formula	space group	method	result
Ti2Cu	I4/mmm	r²SCAN	titanium phonon band centre 224 cm⁻¹; copper phonon band centre 122 cm⁻¹
calcium cobalt nitride (CaCoN$_3$)	C2/m	r²SCAN	calcium phonon band centre 200 cm⁻¹; cobalt phonon band centre 258 cm⁻¹; nitrogen phonon band centre 562 cm⁻¹
Bi$_2$O$_6$Te	P2$_1$/c	r²SCAN	bismuth phonon band centre 102 cm⁻¹; tellurium phonon band centre 253 cm⁻¹; oxygen phonon band centre 430 cm⁻¹
nickel gallium sulfide (NiGaS$_2$)	I2$_1$2$_1$2$_1$	r²SCAN	average phonon wavenumber 223 cm⁻¹; Debye temperature θ$_D$ from the average phonon frequency 428 K; widest gap in the phonon density of states 56 cm⁻¹; zero-point vibrational energy 41.5 meV per atom; specific heat capacity at constant volume c$_V$ (T = 298 K) 0.462 kJ/(kg K)
vanadyl trifluoride	Pc	r²SCAN+rVV10	vanadium phonon band centre 393 cm⁻¹; oxygen phonon band centre 474 cm⁻¹; fluorine phonon band centre 328 cm⁻¹
MgZr4O9	C2/m	r²SCAN	magnesium phonon band centre 316 cm⁻¹; zirconium phonon band centre 228 cm⁻¹; oxygen phonon band centre 453 cm⁻¹
Na3Ba2B6O12F	P63/m	r²SCAN	sodium phonon band centre 196 cm⁻¹; barium phonon band centre 98 cm⁻¹; boron phonon band centre 906 cm⁻¹; oxygen phonon band centre 510 cm⁻¹; fluorine phonon band centre 226 cm⁻¹
Ca$_2$NSbSr	P4/mmm	r²SCAN	strontium phonon band centre 127 cm⁻¹; calcium phonon band centre 167 cm⁻¹; antimony phonon band centre 91 cm⁻¹; nitrogen phonon band centre 358 cm⁻¹